Computed values

Q: What does r2SCAN+rVV10 give for SiH2Cl2 adsorbed on bare Au(111) (coverage 0.86 per nm², intact) (remark: the real surface's reconstruction is left out)?
A: The surface preparation energy (distortion to the adsorption geometry) is 0.00 eV, the distortion energy of the adsorbate, E_dist,ads is 0.00 eV, the E_int between the deformed adsorbate and surface is -0.52 eV, the Ec^nl contribution to E_ads is -0.35 eV, the zero-point energy change upon adsorption (ΔZPE) is 0.00 eV and the highest harmonic wavenumber of the adsorbate is 2272 cm^-1.

Task: estimate the r2SCAN meta-GGA result for Ti_Sn-doped Zn2SnO4 (P4122) at 25% site fraction, 3.1×10²¹ Ti/cm³ (neutral dopants in a periodic supercell, undoped r2SCAN lattice parameters, without SOC) (remark: not checked against measurements).
Answer: shift caused by doping in the lowest of the levels split from the top of the valence band -0.009 eV, SW of the lowest VBM sublevel 68 %, shift caused by doping in the second lowest of the levels split from the top of the valence band 0.044 eV and spectral weight (SW) of the second lowest of the levels split from the top of the valence band 27 %

Q: What does r2SCAN on r2SCAN+rVV10 geometries give for a surface O atom (bonded to 2 Hf, and to Hf of the adsorbate; accepting an H bond from O; 0.2 Å below the adsorbate-free surface's top heavy atom) beside intact adsorbed HfCp(NMe2)3 on hydroxylated (001) surface of monoclinic HfO2 with 7.6 bridging OH groups per nm² (at a coverage of 0.95/nm²) (remark: partly dissociated, with a bond stretched by over 18%; at best metastable, as a reacted form is lower)?
A: The ground-state QTAIM charge of O is -1.32 e and the final-state partial charge on O from Bader analysis, including the charge of the core hole is -0.81 e.

Task: estimate the RPBE//rev-vdW-DF2 result for SiH2I2* → SiH2I* + I* on Si-terminated tetragonal WSi2(112) with 5.6 I/nm² preadsorbed (1.24 nm² surface supercell) (remark: the surface itself rearranges; the layer rearranges into a higher form than its reference, and a lower one may exist; an adsorbed state may be short-lived; the layer has a lower arrangement that the search missed; may include a further rebuilding of the surface).
Answer: Ea,rev (from separately adsorbed products) 0.84 eV